Simulation summary

orthorhombic La2SiAs (Cmcm) | r²SCAN+rVV10 | bulk elastic modulus 69 GPa
cubic AcGaO3 (Pm-3m) | r²SCAN+rVV10 | G 116 GPa | Young modulus 291 GPa
orthorhombic LiAlTiO4(013) surface (Imma) | r2SCAN | surface energy 1.46 J/m2
monoclinic C5H8O4 (P21/c) | r²SCAN+rVV10 | magnetization M 0.00 μ_B/atom
tetragonal TiFe2Al5 (I4/mmm) | r2SCAN | minimum anti-site pair energy 0.56 eV
fluorite-type platinum dialuminide (Fm-3m) | r²SCANh | calculated energy band gap 0.00 eV; vs measured: band gap = 0 eV (a metal, no gap)
triclinic Hf7Zr8OsO32 (P1) | r2SCAN (remark: the magnetic order is undecided) | magnetization M 0.04 μ_B/atom
monoclinic SrHfGeO5(100) surface (C2/c) | r2SCAN | ionization energy 6.40 eV
hexagonal Ta5Al3B(10-10) surface (P63/mcm) | the study of adsorption in HSE06+D4 (starting from r²SCAN's structures) | energy change on hydrogen adsorption using the HSE06 hybrid functional with Grimme's D4 dispersion -1.03 eV | ΔE_ads(OH) at the HSE06-D4 level -1.63 eV | HSE06-D4 adsorption energy of H relative to that of OH 0.60 eV
monoclinic IrVO5 (C2/c) | r²SCANh | magnetization M 0.00 μ_B/atom
cubic Ti6Pt7Al16 (Fm-3m) | r2SCAN | mean atomic volume 15.5 Å³ per atom
monoclinic FeNiAs4 (P2/m) | r2SCAN | minimum anti-site pair energy 0.31 eV
η-Hf3N2 (R-3m), (01-15) surface | the study of adsorption in BEEF-vdW (on RPBE's structures) | BEEF-vdW ensemble uncertainty in the H adsorption energy 0.11 eV
monoclinic Ti4C2O (C2/m) | r2SCAN | enthalpy of formation -1.40 eV atom⁻¹
tetragonal ScMn2Al5 (I4/mmm) | r2SCAN | bulk elastic modulus 85 GPa
monoclinic Nb2O2(Se2O5)(SeO3)2 (Pc) | HSE06 | calculated energy band gap 3.69 eV